monoclinic ORbTl(010) surface [C2/m] (11.0 Å thick film) was studied in r2SCAN meta-GGA, where its electron affinity equals 1.6 eV.